Calculated properties

compound & space group & functional & remark & result \\
\hline
lanthanum nickel germanide LaNiGe2 & Cmcm, #63 & r²SCAN & - & ratio of the second-largest to the largest principal plasma energy 0.98; solar absorptance of a flat surface 47 %; visible light transmittance of a film 200 nm thick 0.00 %; plasmonic figure of merit −ε′/ε″ at 555 nm 0.00; R at 555 nm 47 %; reflectivity difference ΔR between polarisations at λ = 555 nm 11 points \\
zirconium gallium sulfide Zr4Ga2S & Pbam, #55 & r²SCAN & - & ratio of the second-largest to the largest principal plasma energy 0.66; solar absorptance of a flat surface 48 %; visible light transmittance of a film 200 nm thick 0.00 %; plasmonic figure of merit −ε′/ε″ at 555 nm 0.00; R at 555 nm 49 %; reflectivity difference ΔR between polarisations at λ = 555 nm 5 points \\
hafnium rhenium arsenide Hf9Re4As & P6_3/mmc, #194 & r²SCAN & - & ratio of the second-largest to the largest principal plasma energy 1; solar absorptance of a flat surface 47 %; visible light transmittance of a film 200 nm thick 0.00 %; plasmonic figure of merit −ε′/ε″ at 555 nm 0.00; R at 555 nm 51 %; reflectivity difference ΔR between polarisations at λ = 555 nm 2 points \\
Ho10Tl3Bi3 & P-62m & r2SCAN+rVV10 & - & ratio of the second-largest to the largest principal plasma energy 1; solar absorptance of a flat surface 51 %; visible light transmittance of a film 200 nm thick 0.00 %; plasmonic figure of merit −ε′/ε″ at 555 nm 0.00; R at 555 nm 48 %; reflectivity difference ΔR between polarisations at λ = 555 nm 0 points \\
Sr-Zn-Sn compound SrZnSn & P6_3/mmc, #194 & r²SCAN & only rough, in a semimetal & ratio of the second-largest to the largest principal plasma energy 1 \\
Sc5GeTe4 & C2/m, #12 & r2SCAN+rVV10 & - & ratio of the second-largest to the largest principal plasma energy 0.87; solar absorptance of a flat surface 60 %; visible light transmittance of a film 200 nm thick 0.00 %; plasmonic figure of merit −ε′/ε″ at 555 nm 0.00; R at 555 nm 34 %; reflectivity difference ΔR between polarisations at λ = 555 nm 5 points \\
Ti2Ge & P-62m & r²SCAN & - & ratio of the second-largest to the largest principal plasma energy 0.41; solar absorptance of a flat surface 45 %; plasmonic figure of merit −ε′/ε″ at 1550 nm 0.00; R at 1550 nm 56 %; reflectivity difference ΔR between polarisations at λ = 1550 nm 0 points \\
CaMg4Au2 & P42/mnm & r²SCAN & - & ratio of the second-largest to the largest principal plasma energy 0.78; solar absorptance of a flat surface 23 %; visible light transmittance of a film 10 nm thick 28 %; plasmonic figure of merit −ε′/ε″ at 633 nm 1.33; R at 633 nm 78 %; reflectivity difference ΔR between polarisations at λ = 633 nm 8 points \\
Th-Co-Pd compound Th3CoPd2 & P2_1/m, #11 & r²SCAN & - & ratio of the second-largest to the largest principal plasma energy 0.84; solar absorptance of a flat surface 37 %; visible light transmittance of a film 10 nm thick 20 %; plasmonic figure of merit −ε′/ε″ at 633 nm 0.21; R at 633 nm 60 %; reflectivity difference ΔR between polarisations at λ = 633 nm 2 points \\
yttrium tin selenide Y3SnSe2 & P-3m1, #164 & r²SCAN & - & ratio of the second-largest to the largest principal plasma energy 1; solar absorptance of a flat surface 57 %; visible light transmittance of a film 200 nm thick 0.00 %; plasmonic figure of merit −ε′/ε″ at 555 nm 0.00; R at 555 nm 34 %; reflectivity difference ΔR between polarisations at λ = 555 nm 5 points \\
Cu-Sn compound Cu2Sn & P4/nmm, #129 & r²SCAN & - & ratio of the second-largest to the largest principal plasma energy 1; solar absorptance of a flat surface 23 %; plasmonic figure of merit −ε′/ε″ at 1550 nm 1.54; R at 1550 nm 90 %; reflectivity difference ΔR between polarisations at λ = 1550 nm 2 points \\
Zr2ZnN & Cmcm & r²SCAN & - & ratio of the second-largest to the largest principal plasma energy 0.64; solar absorptance of a flat surface 44 %; visible light transmittance of a film 200 nm thick 0.00 %; plasmonic figure of merit −ε′/ε″ at 555 nm 0.04; R at 555 nm 53 %; reflectivity difference ΔR between polarisations at λ = 555 nm 5 points \\
tantalum niobium antimonide TaNb4Sb4 & I4/m, #87 & r2SCAN+rVV10 & - & ratio of the second-largest to the largest principal plasma energy 0.82; solar absorptance of a flat surface 47 %; visible light transmittance of a film 10 nm thick 25 %; plasmonic figure of merit −ε′/ε″ at 633 nm 0.00; R at 633 nm 51 %; reflectivity difference ΔR between polarisations at λ = 633 nm 1 points \\
lanthanum antimonide La2Sb & I4/mmm, #139 & r2SCAN+rVV10 & - & ratio of the second-largest to the largest principal plasma energy 1; solar absorptance of a flat surface 51 %; visible light transmittance of a film 10 nm thick 36 %; plasmonic figure of merit −ε′/ε″ at 633 nm 0.00; R at 633 nm 44 %; reflectivity difference ΔR between polarisations at λ = 633 nm 1 points \\
yttrium silicide Y3Si4 & Cmcm, #63 & r²SCAN & - & ratio of the second-largest to the largest principal plasma energy 0.88; solar absorptance of a flat surface 46 %; plasmonic figure of merit −ε′/ε″ at 1064 nm 0.00; R at 1064 nm 52 %; reflectivity difference ΔR between polarisations at λ = 1064 nm 11 points \\
ordered SiTe0.5S0.5 & Pm, #6 & r2SCAN+rVV10 & only rough, in a semimetal & ratio of the second-largest to the largest principal plasma energy 0.57 \\